First-principles data

monoclinic Zr$_{2}$TaCN (space group C2), at the lattice parameters of Zr$_{2}$VCN
functional: r²SCAN
intrinsic resistivity at 300 K: 39.5 μΩ·cm

La2Ag2SbP (space group P-6m2)
functional: PET-OMat-S (machine-learned potential)
remark: without LO-TO splitting
highest optical phonon frequency at Γ: 206 cm⁻¹

rhombohedral TiP$_{2}$S$_{6}$ (space group R3)
functional: LDA
E$_{form}$: -0.68 eV per atom

NaAlPH (space group P63mc), at 5 GPa
functional: r²SCAN
a: 3.790 Å
cell length c: 10.06 Å
density: 2.176 g/cm3
average nearest-neighbour interatomic distance: 1.974 Å
minimum first-shell distance around P: 2.321 Å
maximum first-shell P–neighbour separation r$_{max}$: 2.321 Å

monoclinic CdSnGeZnO$_{4}$ (space group Pm)
functional: GGA-PBEsol
lowest optical-branch frequency at the BZ center (negative for an imaginary mode): 62.28 cm⁻¹

tetragonal CaCuSn (space group P4/nmm)
functional: HSE
E$_{form}$: -0.45 eV per atom

moganite (SiO2) (space group C2/c), +1.5% biaxial strain in the (100) plane
functional: r²SCAN
maximum first-shell O–neighbour separation r$_{max}$: 1.620 Å
strain component in the direction normal to (100): -0.146 %

hexagonal CaAg$_{2}$Ga$_{3}$ (space group P6/mmm)
functional: r²SCAN
ρλ along the c-axis: 12.75 10⁻¹⁶ Ω m²

AlCl2I (space group C2/m), keeping the GaCl2I lattice
functional: r2SCAN+D3(BJ)
lowest optical-branch frequency at the BZ center (negative for an imaginary mode): 35.51 cm⁻¹

orthorhombic CdZn$_{4}$Te$_{5}$ (space group Imm2)
functional: GGA-PBEsol
bulk elastic modulus: 48 GPa

Ca4Ir3RhAg2 (space group Cm)
functional: r²SCAN
average distance from Rh to its 10 nearest neighbors: 2.925 Å
average distance from Ir to its 10 nearest neighbors: 2.920 Å

Ca2ZrMnO6 (space group Fm-3m), on the lattice of Sr2ZrMnO6
functional: SCAN
calculated band gap E$_{g}$: 2.11 eV